Computed values

formula & symmetry & case & theory & remark & WF [eV] \\
\hline
Ru$_{2}$IrSi$_{3}$ & P4/mmm, #123 & (110) facet, thickness t = 8.3 Å & HSE06 & - & 4.97 \\
HfNbCSn & - & (10$\bar{1}$0) surface slab, ≈8-Å-thick layer & optB86b-vdW & - & 3.99 \\
Sc3IrGa5 & P-62m & (10-10) surface, 17.1 Å film & PBEsol & - & 3.72 \\
Sc$_{3}$Zn$_{4}$Si$_{2}$ & P$\bar{6}$2m, #189 & (10$\bar{1}$0) facet, thickness t = 16.7 Å & LDA & - & 3.20 \\
CrRh$_{5}$ & Cmmm, #65 & (010) facet, thickness t = 16.8 Å & r²SCAN & - & 4.92 \\
Zr$_{4}$Ta$_{2}$C$_{5}$ & C2/m, #12 & (010) facet, thickness t = 9.7 Å & r2SCAN+D3(BJ)-ATM & - & 3.17 \\
MgIr2Zn6 & R-3m & (11-20) surface, 10.9 Å film & PBEsol & - & 4.01 \\
Nb$_{2}$RuCo$_{3}$ & P6$_{3}$/mmc, #194 & (10$\bar{1}$0) facet, thickness t = 8.2 Å & HSE12 & doubtful & 3.98 \\
TiTaMo$_{2}$ & Cmcm, #63 & (110) facet, thickness t = 10.3 Å & SOGGA & - & 4.09 \\
Pt$_{7}$Ga$_{2}$Sn & I4/mmm, #139 & (100) facet, thickness t = 4.0 Å & HSE06 & - & 5.04 \\
BaLa5Sb6 & C2/m & (010) surface, 20.8 Å film & BEEF-vdW & doubtful: the cells may differ in a second way, such as a distortion that only some of them made, so their differences needn't come from the stated change & 3.74 \\
IrCo & P$\bar{6}$m2, #187 & (11$\bar{2}$0) facet, thickness t = 6.6 Å & LDA & - & 5.07 \\
MgNiSn$_{2}$ & Cmmm, #65 & (100) facet, thickness t = 4.6 Å & HSE06 & - & 4.18 \\
SrCaAuAl & Amm2, #38 & (110) facet, thickness t = 10.9 Å & MS-PBEl & - & 2.95 \\
CaAgCuSi$_{2}$ & - & (100) surface slab, roughly 8 Å in thickness, outermost Ag sites occupied by Cd & optB88-vdW & - & 4.18 \\
Hf2BN & Cmcm & (100) surface, 8.3 Å film & HSE06 & - & 3.84 \\
Nb$_{2}$RhCo & P4/mmm, #123 & (110) facet, thickness t = 5.9 Å & r2SCAN-L & - & 4.19 \\
LaPdBi$_{2}$ & P4/nmm, #129 & (101) facet, thickness t = 8.4 Å & BLYP & - & 3.61 \\
CaCo$_{2}$P$_{2}$ & - & (100) surface slab, film thickness ~8 Å, plane indexed on the ordered lattice, Ba replacing the outermost Ca atoms & HSE06 & - & 2.99 \\
YNbSi & I4/mmm, #139 & (100) facet, thickness t = 7.9 Å & HSE06 & - & 3.49 \\
CsCl-type ScAg & - & (110) facet, thickness t = 14.4 Å & LDA & - & 3.28 \\
SrIrZnSn & R3m, #160 & (11$\bar{2}$0) facet, thickness t = 8.8 Å & r²SCAN & - & 3.76 \\
Ca$_{6}$ZnGa & I4/mmm, #139 & (100) facet, thickness t = 7.8 Å & HSE06 & - & 2.99 \\
Ba$_{4}$AgGe & C2/c, #15 & (001) facet, thickness t = 9.2 Å & r2SCAN+SOC & - & 2.25 \\